{"compound": "VMo4Si10", "space_group": "I4/mmm", "system": "As substituting for Si (site 1 of 5), 5% As", "method": "PBEsol", "density of states within about 0.4 eV of the Fermi level [states/eV per atom]": 0.187}
{"compound": "tetragonal germanium phosphide", "system": "neutral P_Ge defect, 32-atom supercell, P-rich conditions", "method": "PBEsol", "formation energy [eV]": 0.1}